compound, space group, case, functional, remark, result
In2GaAl3P6, P3m1, "neutral P vacancy (site 1 of 6), 36-atom cell", HSE06, doubtful, calculated largest eigenvalue gap in the neighborhood of the Fermi level 0.778 eV; total magnetization of the cell 1 μ_B
NbCrN, P4/nmm, "Sn substituting for Cr, 1 in 8", SCAN+rVV10, -, density of states within about 0.4 eV of the Fermi energy 0.413 states/eV per atom
SrInAlTe4, P4/nbm, -, r2SCAN, -, volume 36 A^3/atom
Ag₁₂In₆Sn, #148, "neutral V_{In}, 38-atom cell, chemical potentials of the pure elements", r2SCAN, -, formation energy E_f 0.2 eV
Al₅P₃As₂, #8, -, HSE06, -, ΔE_f -0.7 eV/atom
Sc₂HfRu₃ (101) surface, #123, 12.1 Å thick layer, HSE12, doubtful: it includes the strain energy of another functional's geometry, E_surf 2.5 J/m²
Cs₇Fe₄F₁₅, #14, "Al_{Fe} (site 1 of 2), site fraction 1/8", PBE0, doubtful, calculated largest eigenvalue gap in the neighborhood of the Fermi level 1.941 eV
La₂ScPd₄Sb₃, #21, "Sr_{La}, site fraction 1/6", r2SCAN, -, density of states within about 0.4 eV of the Fermi energy 0.489 states/eV per atom
SrSeO3, Pnma, "(100) surface, 18.7 Å film", HSE06, -, ionization potential 6.4 eV
Cd₂Hg₂Se₃Te, #156, "P_{Se} (next to 1 Cd and 3 Hg), site fraction 1/12", HSE06, -, substitutional energy 1.8 eV
In₃Ga₃As₅Sb, #25, "Zn_{In} (next to 4 As), site fraction 1/6", r²SCAN+rVV10, doubtful, substitutional energy 0.5 eV
Ba2AuSi, R3m, "(11-20) surface, 8.9 Å film", PET-MAD-S 1.6 (machine-learned potential), -, E_surf 0.5 J/m²
VPt₁₂Au₃, #123, "neutral Oᵢ, 32 atoms per supercell", r2SCAN, -, max. displacement of host atoms 0.380 Å
CaRhAsF, #129, "neutral V_{As}, 32 atoms per supercell", HSE12, -, density of states within about 0.4 eV of the Fermi energy 0.191 states/eV per atom
HfNbCrN3, C2/m, -, MS1, not the ground state, net magnetic moment μ 0.4 μ_B/atom
ZnBi₂MnO₆, #146, "Hg_{Zn}, site fraction 1/4", LDA, -, total magnetization of the cell 12 μ_B; maximum site-projected spin moment 2.569 μ_B